Crystal, Case, Functional, Remark, Decadic logarithm of the rate constant for the forward step in s⁻¹ at 250 °C
clean TiN (100) facet, "reaction C2H5S2* → C2H4S + S* + H* at a full inhibitor layer of 1,2-ethanedithiol (bound by ethanedithiol → C2H5S2* + ½ H2; 3.4 per nm²), 1.78 nm² cell", transition-state theory on optB88-vdW//r²SCAN+rVV10, r2SCAN+rVV10 missed its lab check on layers' densities and losses; with estimated vibrations, -6.9
"aminated monoclinic HfO2(001), with 3.8 bridging NH2 and 3.8 bridging OH per nm²", "reaction C4H9S* → C4H8 + S* + H* at a full inhibitor layer of butanethiol (bound by BuSH + NH2* → C4H9S* + NH3; 3.8 per nm²), 1.06 nm² cell", transition-state theory on HSE06-D3(BJ)//r²SCAN+rVV10, r2SCAN+rVV10 missed its lab check on layers' densities and losses; a higher saddle may lie on the way; other bonds change too; the slab has a lower form; with estimated vibrations, -15.5
clean (110) facet of Mo, "reaction C2H5O* → C2H4 + OH* at a full inhibitor layer of ethanol (bound by EtOH → C2H5O* + ½ H2; 5.9 per nm²), 1.54 nm² cell", transition-state theory on optB88-vdW//r²SCAN+rVV10, r2SCAN+rVV10 missed its lab check on layers' densities and losses; the reference surface relaxed to a lower form; with estimated vibrations, 4.5